We ran r²SCAN on HSE06 geometries on a pair made of O-site N and a Zn vacancy in wurtzite zinc oxide (P6_3mc, hexagonal) (charge -2, spin 1/2, about Cs symmetry, nucleus: Zn with 1 N at 1.91 Å and 3 O at 1.96 to 2.03 Å, 1.91 Å from the atom with the most spin) and found that its zinc-67 nuclear quadrupole coupling constant (NQCC) is -22.3 MHz and its local spin population from Voronoi analysis is 0.017 electrons.